DFT results

Task: estimate the HSE06 hybrid DFT result for Au on Si's site next to interstitial F in diamond cubic Si in Fd-3m (charge -1, spin 1/2, about Cs symmetry, nucleus: Si with 4 Si at 2.34 to 2.37 Å, 5.93 Å from the atom with the most spin, mean of 2 alike) (remark: sensitive to the k-mesh; the isotropic part lacks core polarization).
Answer: smallest-magnitude principal value of the ²⁹Si hyperfine tensor -23.8 MHz, ²⁹Si A-tensor principal component of second-largest magnitude -24.6 MHz and largest-magnitude principal component of A(²⁹Si) -33.7 MHz

Task: estimate the HSE06 hybrid DFT result for Nᵢ in 4H-carborundum (4H polytype, charge +2, spin 1/2, about Cs symmetry, nucleus: Si with 3 C at 1.83 to 1.86 Å and 1 N at 1.84 Å, 1.84 Å from the atom with the most spin, mean of 2 alike) (remark: the isotropic part lacks core polarization).
Answer: smallest-magnitude principal value of the ²⁹Si hyperfine tensor 10.3 MHz, ²⁹Si A-tensor principal component of second-largest magnitude 11.1 MHz and largest-magnitude principal component of A(²⁹Si) 11.3 MHz